{"compound": "IrCo3", "space_group": "P-6m2, hexagonal", "system": "+2% biaxial strain parallel to (0001), zero out-of-plane strain", "method": "WC", "density of states within about 0.2 eV of the Fermi level [states/eV per atom]": 1.285, "mean Fermi velocity [10⁵ m/s]": 2.572, "spin polarisation near the Fermi level [%]": -4.81, "largest spin moment on one atom [μB]": 1.735}
{"compound": "LaTe (lanthanum monotelluride)", "space_group": "P6_3/mmc, hexagonal", "method": "SCAN", "density of states within about 0.2 eV of the Fermi level [states/eV per atom]": 0.643}
{"compound": "TiAuPdSn", "space_group": "F-43m, cubic", "system": "at 15 gigapascals", "method": "PBEsol", "density of states within about 0.2 eV of the Fermi level [states/eV per atom]": 0.580}
{"compound": "hcp Cu", "space_group": "P63/mmc", "method": "r2SCAN", "density of states within about 0.2 eV of the Fermi level [states/eV per atom]": 0.309, "mean Fermi velocity [10⁵ m/s]": 10.11, "shear modulus (Hill average) [GPa]": 56.53, "Young's modulus (Hill average) [GPa]": 151.8, "elastic constant C11 [GPa]": 243.4, "elastic constant C12 [GPa]": 137.8, "observed": "Cu (Fm-3m): shear modulus = 46 GPa (298 K, annealed), Young's modulus = 120 GPa (hard drawn)"}
{"compound": "MnIr3", "space_group": "P6_3/mmc, hexagonal", "method": "PBE", "remark": "not the ground state", "density of states within about 0.2 eV of the Fermi level [states/eV per atom]": 0.969, "spin polarisation near the Fermi level [%]": 51.63, "largest spin moment on one atom [μB]": 2.097}
{"compound": "WMo2", "space_group": "P-3m1, trigonal", "system": "+3.6% biaxial strain parallel to (0001), zero out-of-plane strain", "method": "r2SCAN", "density of states within about 0.2 eV of the Fermi level [states/eV per atom]": 0.529, "mean Fermi velocity [10⁵ m/s]": 7.324, "energy relative to the unstrained cell [meV/atom]": 76.38, "mean in-plane stress, positive in tension [GPa]": 20.00}
{"compound": "TaVRe2", "space_group": "P2/m", "system": "on the lattice of TaNbRe2", "method": "r2SCAN", "density of states within about 0.2 eV of the Fermi level [states/eV per atom]": 0.542, "mean Fermi velocity [10⁵ m/s]": 5.381}
{"compound": "PdTaNbS6", "system": "two-dimensional structure", "method": "SCAN", "density of states within about 0.2 eV of the Fermi level [states/eV per atom]": 0.115}